## SrPbHf₂O₆ in Pmma, ordered Pmma structure with 67% unlike-atom pairs
HSE06 results
computed bandgap energy: 4.6 eV

## Lu₆Se₅ in C2/m, +1.6% biaxial strain in (001), no Poisson relaxation
r2SCAN results
remark: doubtful
E(ε) − E(0): 6.298 meV per atom

## Au₄AlGa in Pmc2₁
rMS-RPBEl results
N(E) within ~0.4 eV of E_F: 0.225 states/eV per atom

## Cd₅ZnS₂Te₄ in Cm, +3% biaxial strain parallel to (001)
PBEsol results
volume per atom: 31 Å^3/atom